{"formula": "CaCu2Al", "sg": "P63/mmc", "case": "(10-10) surface, 7.3 Å film", "xc": "HSE06", "remark": "doubtful: it includes the strain energy of another functional's geometry", "specific surface energy [J/m^2]": 1.33}
{"formula": "AgCa6Pd5", "sg": "Cmmm", "case": "(010)-oriented surface, 7.4 Å thick", "xc": "r²SCAN+SOC", "remark": "doubtful: it includes the strain energy of another functional's geometry", "specific surface energy [J/m^2]": 0.82}
{"formula": "AsMnRu2", "sg": "Fm-3m", "case": "(110)-oriented surface, 4.2 Å thick", "xc": "PBEsol", "specific surface energy [J/m^2]": 1.83}
{"formula": "AuIn2Pd2", "sg": "P4/mbm", "case": "(100)-oriented surface, 7.4 Å thick", "xc": "WC", "remark": "doubtful: it includes the strain energy of another functional's geometry", "specific surface energy [J/m^2]": 1.44}
{"formula": "In5Sn", "sg": "R32", "case": "(10-10)-oriented surface, 4.9 Å thick", "xc": "PBEsol", "specific surface energy [J/m^2]": 0.47}
{"formula": "Au4Pt", "sg": "I4/m", "case": "(101)-oriented surface, 3.4 Å thick", "xc": "BEEF-vdW", "remark": "doubtful: it includes the strain energy of another functional's geometry", "specific surface energy [J/m^2]": 1.03}
{"formula": "Al4Ni3Rh", "sg": "P4/mmm", "case": "(110)-oriented surface, 4.1 Å thick", "xc": "PBEsol", "specific surface energy [J/m^2]": 1.93}
{"formula": "Ga2Mg5Rh4", "sg": "P-1", "case": "(001)-oriented surface, 14.9 Å thick", "xc": "r2SCAN", "specific surface energy [J/m^2]": 1.69}
{"formula": "Al2AsInP2", "sg": "P63mc", "case": "(10-10)-oriented surface, 10.4 Å thick", "xc": "LDA", "remark": "doubtful: it includes the strain energy of another functional's geometry", "specific surface energy [J/m^2]": 0.71}
{"formula": "Au3Sb2Sn", "sg": "I4/mmm", "case": "(100)-oriented surface, 6.0 Å thick", "xc": "HISS", "remark": "doubtful: it includes the strain energy of another functional's geometry", "specific surface energy [J/m^2]": 0.59}
{"formula": "CoPtW2", "sg": "I4/mmm", "case": "(100)-oriented surface, 5.6 Å thick", "xc": "HSE06", "remark": "doubtful: it includes the strain energy of another functional's geometry", "specific surface energy [J/m^2]": 3.62}
{"formula": "AgCu9", "sg": "P4/mmm", "case": "(101)-oriented surface, 7.7 Å thick", "xc": "r2SCAN", "specific surface energy [J/m^2]": 1.65}
{"formula": "ordered Hf0.5Ti0.5Si2", "sg": "Pmma", "case": "(100)-oriented surface, 9.0 Å thick", "xc": "N12", "remark": "doubtful: it includes the strain energy of another functional's geometry", "specific surface energy [J/m^2]": 2.08}
{"formula": "AuCu5", "sg": "P-62m", "case": "(10-10)-oriented surface, 15.6 Å thick", "xc": "r²SCAN+SOC", "remark": "doubtful: it includes the strain energy of another functional's geometry", "specific surface energy [J/m^2]": 1.60}
{"formula": "HfMo6Ta5", "sg": "Immm", "case": "(001)-oriented surface, 20.4 Å thick", "xc": "PBEsol", "specific surface energy [J/m^2]": 2.94}
{"formula": "In9Rh2", "sg": "P21/c", "case": "(001)-oriented surface, 9.7 Å thick", "xc": "PBEsol", "specific surface energy [J/m^2]": 0.92}
{"formula": "GaNb4Sb2", "sg": "I4/mcm", "case": "(101)-oriented surface, 8.9 Å thick", "xc": "PET-OMat-S (machine-learned potential)", "specific surface energy [J/m^2]": 1.53}
{"formula": "Ta11W", "sg": "Cmmm", "case": "(010)-oriented surface, 20.8 Å thick", "xc": "HISS", "remark": "doubtful: it includes the strain energy of another functional's geometry", "specific surface energy [J/m^2]": 2.83}
{"formula": "AsLaSbY", "sg": "R3m", "case": "(11-20)-oriented surface, 6.5 Å thick", "xc": "AM05", "remark": "doubtful: it includes the strain energy of another functional's geometry", "specific surface energy [J/m^2]": 1.20}
{"formula": "Cu2GaNi3", "sg": "Cmmm", "case": "(100)-oriented surface, 3.7 Å thick", "xc": "HSEsol+SOC", "remark": "doubtful: it includes the strain energy of another functional's geometry", "specific surface energy [J/m^2]": 2.01}
{"formula": "YSeO3F", "sg": "P21/c", "case": "(001) surface, 10.6 Å film", "xc": "PBEsol", "specific surface energy [J/m^2]": 0.52}
{"formula": "CuHfSc", "sg": "I4mm", "case": "(110)-oriented surface, 11.1 Å thick", "xc": "r2SCAN", "specific surface energy [J/m^2]": 1.45}
{"formula": "Fe2Ni", "sg": "Pnma", "case": "(001)-oriented surface, 11.3 Å thick", "xc": "BEEF-vdW", "remark": "doubtful: it includes the strain energy of another functional's geometry", "specific surface energy [J/m^2]": 2.31}
{"formula": "Ba2BiCa2SSb", "sg": "I4mm", "case": "(100)-oriented surface, 13.0 Å thick", "xc": "SevenNet-0 (machine-learned potential)", "specific surface energy [J/m^2]": 0.36}